First-principles data

compound  system  functional  remark  EB(Co 2p3/2) − EB(substrate Co 2p3/2) [eV]
clean Co(0001) surface  surface Co atom (bonded to H and 9 Co; level with the adsorbate-free surface's top heavy atom; one of 3 alike) beside reacted SiH2I2 (split into SiH (on Co), H (on Co) and 2 × I (on Co)), adsorbed at a surface density of 1.19 × 10¹⁴ per cm²  PBEsol ΔSCF on r²SCAN+rVV10 geometries  its lab check passed, but had no case like this; other products may be lower; about the mean of a spin-split line  -0.18
(111)-oriented CoSi2 with a bare surface ending in the atomic planes Si, Co, Si  surface Co atom (bonded to 7 Si, and to S of the adsorbate; 0.6 Å below the adsorbate-free surface's top heavy atom) beside intact adsorbed SO2, adsorbed at a surface density of 0.91 × 10¹⁴ per cm²  PBEsol ΔSCF on r²SCAN+rVV10 geometries  its lab check passed, but had no case like this  0.15